| crystal | symmetry | theory | volume per atom [Å³/atom] |
|---|---|---|---|
| CsRbO | Pnma | DFT-r2SCAN | 26.2 |